DFT results

* SbO2F (C2/c): r²SCAN+rVV10 calculated energy gap 2.26 eV